DFT results

Ir3Co (P-6m2), (11-20) surface, 4.0 Å film | PBEsol | D(E) averaged from about 0.2 eV below to about 0.2 eV above E_F: 1.757 states/eV per atom | spin polarization near E_F: -19.51 % | maximum spin magnetic moment on a single atom: 1.890 μB
Fe2CoNi3 (Cmmm), (100) surface, 5.2 Å film | r2SCAN (remark: doubtful) | D(E) averaged from about 0.2 eV below to about 0.2 eV above E_F: 0.753 states/eV per atom | spin polarization near E_F: -73.67 %
NbW (P4/nmm), (110) surface, 11.2 Å film | HSE06 | D(E) averaged from about 0.2 eV below to about 0.2 eV above E_F: 0.895 states/eV per atom
Al3PdRh2Zr3(10-10) slab (P-62m), 18.5 Å thick film | TASK | D(E) averaged from about 0.2 eV below to about 0.2 eV above E_F: 0.510 states/eV per atom
Ga2Zr2La(100) slab (I4/mmm), 8.5 Å thick film | r2SCAN | D(E) averaged from about 0.2 eV below to about 0.2 eV above E_F: 1.337 states/eV per atom
AlGa2Pd2, (10-10)-oriented film, thickness ≈ 11 Å, indices referred to the ordered cell | HSE06 | D(E) averaged from about 0.2 eV below to about 0.2 eV above E_F: 0.326 states/eV per atom
InAuYb (P-62m) | PBEsol (remark: doubtful) | D(E) averaged from about 0.2 eV below to about 0.2 eV above E_F: 1.802 states/eV per atom
Mo2TaSe6 (Cm), freestanding sheet, 2L | rVV10 | D(E) averaged from about 0.2 eV below to about 0.2 eV above E_F: 0.470 states/eV per atom
Al6Pd5(110) slab (C2/m), 11.0 Å thick film | PBEsol | D(E) averaged from about 0.2 eV below to about 0.2 eV above E_F: 0.465 states/eV per atom
V3S4(110) slab (C2/m), 9.2 Å thick film | PBEsol (remark: not the ground state) | D(E) averaged from about 0.2 eV below to about 0.2 eV above E_F: 0.667 states/eV per atom | spin polarization near E_F: 24.53 % | maximum spin magnetic moment on a single atom: 1.323 μB
Pd6La2P(0001) slab (R-3m), 11.3 Å thick film | r2SCAN+SOC | D(E) averaged from about 0.2 eV below to about 0.2 eV above E_F: 0.350 states/eV per atom
TaHfSi, (100)-oriented film, thickness ≈ 11 Å, indices referred to the ordered cell, Mo substituted for the outermost Ta | r2SCAN | D(E) averaged from about 0.2 eV below to about 0.2 eV above E_F: 0.603 states/eV per atom